Simulation summary

HfB2 (P6/mmm), lithium diffusing interstitially / RPBE on r²SCAN geometries (remark: not checked against measurements; may not be converged with the cell's size) / dissolution energy of Li at the rate-limiting saddle point (reference: bulk lithium): 7.42 eV